DFT results

Within r2SCAN meta-GGA, BaPtSi [P213] is found to have a one-dimensional rms displacement of Ba atoms at 298 K of 0.096 angstrom, a one-dimensional rms displacement of Pt atoms at 298 K of 0.084 angstrom and a one-dimensional rms displacement of Si atoms at 298 K of 0.088 angstrom.
Ba3Si4 [P42/mnm] was studied in r2SCAN meta-GGA, where its one-dimensional rms displacement of Ba atoms at 298 K equals 0.113 angstrom and its one-dimensional rms displacement of Si atoms at 298 K equals 0.112 angstrom.
Within r2SCAN meta-GGA, Ca3MgO4 [Cmmm] is found to have a one-dimensional rms displacement of Ca atoms at 298 K of 0.067 angstrom, a one-dimensional rms displacement of Mg atoms at 298 K of 0.092 angstrom and a one-dimensional rms displacement of O atoms at 298 K of 0.079 angstrom.
Ba3Sr3Bi2N2 [P63/mmc] was studied in r²SCAN+rVV10, where its one-dimensional rms displacement of Ba atoms at 298 K equals 0.112 angstrom, its one-dimensional rms displacement of Sr atoms at 298 K equals 0.137 angstrom, its one-dimensional rms displacement of Bi atoms at 298 K equals 0.109 angstrom and its one-dimensional rms displacement of N atoms at 298 K equals 0.099 angstrom.
Within r²SCAN+rVV10, KNdSiS4 [P21] is found to have a one-dimensional rms displacement of K atoms at 298 K of 0.159 angstrom, a one-dimensional rms displacement of Nd atoms at 298 K of 0.107 angstrom, a one-dimensional rms displacement of Si atoms at 298 K of 0.103 angstrom and a one-dimensional rms displacement of S atoms at 298 K of 0.117 angstrom.
AgAlSi3O8 [P-1] was studied in r2SCAN meta-GGA, where its one-dimensional rms displacement of Ag atoms at 298 K equals 0.173 angstrom, its one-dimensional rms displacement of Al atoms at 298 K equals 0.084 angstrom, its one-dimensional rms displacement of Si atoms at 298 K equals 0.083 angstrom and its one-dimensional rms displacement of O atoms at 298 K equals 0.118 angstrom.
pyrochlore Tl2Mn2O7 was studied in r²SCAN+U, where its one-dimensional rms displacement of Tl atoms at 298 K equals 0.086 angstrom, its one-dimensional rms displacement of Mn atoms at 298 K equals 0.056 angstrom and its one-dimensional rms displacement of O atoms at 298 K equals 0.077 angstrom.
MgAsS3 [C2/m] was studied in r²SCAN+rVV10, where its one-dimensional rms displacement of Mg atoms at 298 K equals 0.120 angstrom, its one-dimensional rms displacement of As atoms at 298 K equals 0.096 angstrom and its one-dimensional rms displacement of S atoms at 298 K equals 0.109 angstrom.
AgMn2InS4 [I-42m] was studied in r2SCAN meta-GGA, where its one-dimensional rms displacement of Ag atoms at 298 K equals 0.171 angstrom, its one-dimensional rms displacement of Mn atoms at 298 K equals 0.124 angstrom, its one-dimensional rms displacement of In atoms at 298 K equals 0.118 angstrom and its one-dimensional rms displacement of S atoms at 298 K equals 0.119 angstrom.
Within r2SCAN meta-GGA, MgV2O6 [C2/m] is found to have a one-dimensional rms displacement of Mg atoms at 298 K of 0.096 angstrom, a one-dimensional rms displacement of V atoms at 298 K of 0.075 angstrom and a one-dimensional rms displacement of O atoms at 298 K of 0.106 angstrom.
Within r2SCAN meta-GGA, BaGd2PdO5 [P4/mbm] is found to have a one-dimensional rms displacement of Ba atoms at 298 K of 0.086 angstrom, a one-dimensional rms displacement of Gd atoms at 298 K of 0.066 angstrom, a one-dimensional rms displacement of Pd atoms at 298 K of 0.060 angstrom and a one-dimensional rms displacement of O atoms at 298 K of 0.092 angstrom.
chalcopyrite LiAlTe2 was studied in r²SCAN+rVV10, where its one-dimensional rms displacement of Li atoms at 298 K equals 0.167 angstrom, its one-dimensional rms displacement of Al atoms at 298 K equals 0.122 angstrom and its one-dimensional rms displacement of Te atoms at 298 K equals 0.127 angstrom.
Mg4MnO5 [C2/m] was studied in r²SCAN+U, where its one-dimensional rms displacement of Mg atoms at 298 K equals 0.065 angstrom, its one-dimensional rms displacement of Mn atoms at 298 K equals 0.066 angstrom and its one-dimensional rms displacement of O atoms at 298 K equals 0.066 angstrom.
Tb7MnI12 [R-3] was studied in r²SCAN+rVV10, where its one-dimensional rms displacement of Tb atoms at 298 K equals 0.110 angstrom, its one-dimensional rms displacement of Mn atoms at 298 K equals 0.100 angstrom and its one-dimensional rms displacement of I atoms at 298 K equals 0.136 angstrom.
Within r2SCAN meta-GGA, CaAsP [C2] is found to have a one-dimensional rms displacement of Ca atoms at 298 K of 0.106 angstrom, a one-dimensional rms displacement of As atoms at 298 K of 0.094 angstrom and a one-dimensional rms displacement of P atoms at 298 K of 0.096 angstrom.
ZrS2 [R-3m] was studied in r²SCAN+rVV10, where its one-dimensional rms displacement of Zr atoms at 298 K equals 0.111 angstrom and its one-dimensional rms displacement of S atoms at 298 K equals 0.103 angstrom.